Task: estimate the r2SCAN result for orthorhombic Rb<sub>2</sub>NaAgTiSe<sub>4</sub> (C222, No. 21) (remark: doubtful: the cell and its end members may not have kept one structure).
Answer: enthalpy of mixing ΔH<sub>mix</sub> from the C222 end members Rb<sub>2</sub>Ag<sub>2</sub>TiSe<sub>4</sub> and Rb<sub>2</sub>Na<sub>2</sub>TiSe<sub>4</sub> -6.922 meV atom⁻¹